Calculated properties

Be2Mg3SSe4 (space group I-4m2) by PET-MAD-S 1.6 (machine-learned potential) => lowest optical phonon frequency at Γ (imaginary shown as negative) 51.84 cm⁻¹
Fe3Ir2Ni5 (space group P3m1), on the lattice of Fe3Co2Ni5 by GGA-PBEsol => mean nearest-neighbour (NN) spacing 2.418 Å, avg. NN distance at the Ir site (12 neighbors) 2.502 Å